Computed values

Calculations on Tl2Mg12Zn12Te13Se13 in P1, no. 1 with HSEsol yield a ΔH_f of -0.90 eV atom⁻¹.

With HSE06, we obtain for VO2F·H2O in P1, no. 1 a calculated smallest direct gap of 3.99 eV.

With r²SCAN, we obtain for the YPt8Cu4 (1 0 1) surface in I4/mmm, no. 139 an E_surf of 1.54 J m-2.

In experiments on ZnS0.5Te0.5 (alloy), the band gap is 2.36 eV. With r²SCAN+rVV10, we obtain for Zn2TeS in I-42d, no. 122 a calculated E_g of 2.03 eV.

With r²SCAN, we obtain for the Cs2NaGdHF5 (11-20) surface in P3m1, no. 156 an E_surf of 0.36 J m-2.

With r²SCAN, we obtain for the (0001) surface of RbKSn2O3 in R-3m an E_surf of 0.27 J m-2.

With HSE06, we obtain for Hf7ZrO16 in I-4m2, no. 119 a calculated E_g of 6.23 eV.

With r²SCAN, we obtain for Fe4Ni5Al10 in P4/m, no. 83 a bulk elastic modulus of 131 GPa.

With r²SCAN, against HSE06's band edges, we obtain for interstitial K in Co3Al5O12 in R3 a donor level below the CBM of 1.24 eV and a depth of the defect's deepest level from the nearer band edge of 1.24 eV.

Calculations on magnesium sulfate (MgSO4) in I41/a, no. 88 with HSE06 yield a calculated smallest direct gap of 7.59 eV.

Calculations on Na3BO3 in R-3c with HSE06 yield a calculated smallest direct gap of 4.25 eV.

In the lab, CuMo3S4 (rhombohedral Chevrel phase, R-3) shows a density of 5.82 g/cm³. Calculations on CuMo3S4 in P-1, no. 2 with r²SCAN yield a theoretical density of 5.82 g/cm^3, a ΔE vs. competing phases of 24 meV atom⁻¹, an atomization energy per atom of 4.78 eV atom⁻¹ and a D(E_F) of 0.61 per eV per atom.